We ran r2SCAN+D3(BJ) on Mo₂S₂SeTe (P6̄m2, no. 187) and found that its lattice constant a is 3.285 Å and its lattice constant c is 26.00 Å.